Within r2SCAN meta-GGA, Ta$_4$BSe$_8$ in R3m is found to have a volume of 20.4 Å³/atom.
W$_2$P in P2$_1$/m was studied in r2SCAN meta-GGA, where its volume equals 14.8 Å³/atom.